DFT results

1. tetragonal ordered AgNiAs₀.₅P₀.₅ (P4mm): r2SCAN meta-GGA density 8.096 g/cm³, mean distance to the nearest neighbour 2.394 Å, lattice constant a 3.858 Å, lattice constant c 6.049 Å, mean distance from the Ag site to its first shell of neighbours 2.904 Å
2. hexagonal LiBeAs (P6₃/mmc): PET-OMat-S (machine-learned potential) lowest optical phonon at the zone centre (negative if imaginary) -135.7 cm⁻¹
3. hexagonal BaAlInO₄ (P6₃): GGA-PBEsol volume 16.6 Å³/atom
4. Sn2Pb3GeTe6 (P1): GGA-PBEsol transverse speed of sound in a polycrystal 1.865 km/s, elastic Debye temperature 194.8 K
5. rhombohedral ZrNb₂Si₂C₅ (R3m): r2SCAN+SOC volume 13.1 Å³/atom
6. La2Ir3Ga (R-3m): GGA-PBEsol resistivity times mean free path, ρλ (in the basal plane) 18.93 10⁻¹⁶ Ω m², resistivity times mean free path, ρλ (along c) 22.33 10⁻¹⁶ Ω m², Poisson's ratio (Hill average) 0.359, longitudinal speed of sound in a polycrystal 4.057 km/s, transverse speed of sound in a polycrystal 1.901 km/s, elastic Debye temperature 240.4 K
7. tetragonal ordered KCaSb₀.₅As₀.₅ (P4mm): GGA-PBEsol volume 35.2 Å³/atom
8. tetragonal NbRuCu (I4mm): GGA-PBEsol formation energy -0.08 eV/atom
9. In3GaN2As2 (P3m1): mBEEF volume 20.3 Å³/atom
10. hexagonal ordered GaSe₀.₇₅S₀.₂₅ (P6₃mc): HSE06+D3(BJ) formation energy -0.71 eV/atom
11. TaVNbRu (P4mm): mBEEF formation energy -0.25 eV/atom
12. NaCaBN2 (I-4m2): N12 static dielectric constant 5.8